First-principles data

At the HSE06 level, CsSnGaF₆ (P1, triclinic) (-1.2% uniaxial strain along [001]) shows a strain energy Es of 0.132 meV per atom and a longitudinal stress in uniaxial tension (+) or compression (−) of -0.179 GPa.
According to r2SCAN+SOC, Cs4TlCl5 (I4) (+1.2% uniaxial strain along [100]) has a strain energy Es of 0.345 meV per atom and a longitudinal stress in uniaxial tension (+) or compression (−) of 0.225 GPa.